{"compound": "WMoS₃Se", "space_group": "P3m1", "method": "PBE+D3(BJ)", "enthalpy of formation [eV/atom]": -0.9}
{"compound": "AlInGa₂O₆", "space_group": "P3̄m1", "method": "PBE", "remark": "doubtful", "orientationally averaged effective hole mass (harmonic average) [m0]": 1.842}
{"compound": "hcp Co", "space_group": "P63/mmc", "system": "+1.2% biaxial strain in the (0001) plane", "method": "EAM (force field)", "frequency of the lowest Γ-point optical mode (negative values denote imaginary frequencies) [cm-1]": 168.1}
{"compound": "Sn₂GeSi", "space_group": "Pmm2", "system": "+1% equibiaxial strain in (001)", "method": "LDA", "maximum first-shell bond length around tin [Å]": 2.743, "relative change in the (001) interplanar spacing [%]": -0.933}
{"compound": "AgAlGe", "space_group": "F4̄3m", "method": "LDA", "average volume per atom [Å³ per atom]": 19}
{"compound": "zinc-blende silver iodide", "system": "-1.5% equibiaxial strain in (001)", "method": "GFN1-xTB (tight binding)", "calculated energy band gap [eV]": 2.6, "experiment": "unstrained AgI (zincblende, F-43m): band gap 2.8 eV"}
{"compound": "RuCo", "space_group": "R3̄m", "system": "fixed RuIr cell", "method": "PBE", "net magnetization [μ_B/atom]": 0.9}
{"compound": "Ga4P3", "space_group": "R-3m", "method": "LDA", "average volume per atom [Å³ per atom]": 17}